First-principles data

rhombohedral Sb2Te3, arsenic interstitial defect (As_i) / DD-RSH-CAM / nearest-neighbor As-Te distance (charge state -1): 2.56 angstrom